Simulation summary

* OH-terminated α-cristobalite SiO2(101) bearing 4.9 single Si–OH groups per square nanometer, surface O atom (bonded to Si, and to O of the adsorbate; 2.3 Å below the adsorbate-free surface's top heavy atom) beside adsorbed atomic O, adsorbed at an areal density of 0.61/nm²: r²SCAN+rVV10 (remark: at best metastable, as a reacted form is lower; a bond of the surface opens) d_O-Si 1.65 Å, distance from O to the bonded O atom of the adsorbate 1.49 Å